Calculated properties

formula & space group & functional & total magnetic moment per atom [μB/atom] \\
\hline
Al8Sb2Te9 & P21 & r2SCAN & 0.00 \\
tetragonal Ga$_{5}$NaS$_{8}$ & No. 81 & r2SCAN+rVV10 & 0.00 \\